Computed values

C1 N3 Nb2 Ta2 (No. 6) by HSE06 (remark: doubtful: it includes the strain energy of another functional's geometry) -> E_f -1.05 eV atom⁻¹